First-principles data

| Formula | Symmetry | Method | Remark | Result |
|---|---|---|---|---|
| F2Pd | R-3m, rhombohedral | r²SCAN | - | site magnetic moment (max.) 1.40 μB; volume magnetization μ0M 0.62 T; magnitude of the spin polarization at the Fermi level 100 %; FM stabilisation energy against the most favourable competing order 11 meV per magnetic atom |
| MnSb2Ti | P-3m1, trigonal | GGA-PBE | - | site magnetic moment (max.) 3.31 μB; volume magnetization μ0M 0.50 T; magnitude of the spin polarization at the Fermi level 16 %; FM stabilisation energy against the most favourable competing order 29 meV per magnetic atom |
| MnNi6Ge4Si2 | P6/mmm | r²SCAN | - | site magnetic moment (max.) 3.74 μB; volume magnetization μ0M 0.00 T; magnitude of the spin polarization at the Fermi level 0.0 %; FM stabilisation energy against the most favourable competing order -82 meV per magnetic atom |
| Ba2IrNiO6 | Fm-3m, cubic | GGA-PBE | - | site magnetic moment (max.) 1.66 μB; volume magnetization μ0M 0.44 T; FM stabilisation energy against the most favourable competing order 22 meV per magnetic atom |
| Na2Cu2IrO6 | C2/m | r²SCAN | - | site magnetic moment (max.) 0.98 μB; volume magnetization μ0M 0.00 T; FM stabilisation energy against the most favourable competing order -46 meV per magnetic atom |
| FeSi2U | Immm, orthorhombic | r²SCAN | the magnetic order is undecided | site magnetic moment (max.) 2.18 μB; volume magnetization μ0M 0.19 T; magnitude of the spin polarization at the Fermi level 40 % |
| Cl3LiV | C2/m, monoclinic | r2SCAN+U+rVV10 | - | site magnetic moment (max.) 2.48 μB; volume magnetization μ0M 0.00 T; FM stabilisation energy against the most favourable competing order -25 meV per magnetic atom |
| FeNd2O5Ra | I4/mcm, tetragonal | r2SCAN+U | 4f moments left out | site magnetic moment (max.) 3.24 μB; volume magnetization μ0M 0.00 T; FM stabilisation energy against the most favourable competing order -8 meV per magnetic atom |